## CrBr2 (space group P42/mnm)
r2SCAN+rVV10 results
magnetic moment: 1.3 μ_B/atom

## Fe₃CoPt₄ (110) (space group No. 123), 5.7 Å thick film
r²SCAN results
magnetic moment: 1.7 μ_B/atom

## K₃CrH₆ (110) (space group No. 225), 5.9 Å thick film
r2SCAN+rVV10 results
magnetic moment: 0.3 μ_B/atom

## NiCu3 (space group P-6m2), (11-20) surface, 3.7 Å film
HSE06 results
remark: doubtful: the cells may be in different spin or electronic states, so their differences needn't come from the stated change
magnetic moment: 0.2 μ_B/atom

## NbMn2S6 (space group C2/m)
r2SCAN+rVV10 results
magnetic moment: 0.6 μ_B/atom

## Cr₂MoAu₁₂ (space group No. 87)
r2SCAN-L results
magnetic moment: 0.6 μ_B/atom

## Sc6IrCo5 (space group Cmmm), (010) surface, 19.7 Å film
r²SCAN results
magnetic moment: 0.2 μ_B/atom

## MnGe₄Se₅, (100)-oriented slab, roughly 9 Å in thickness, outermost Ge sites occupied by Sn
PBEsol results
magnetic moment: 0.5 μ_B/atom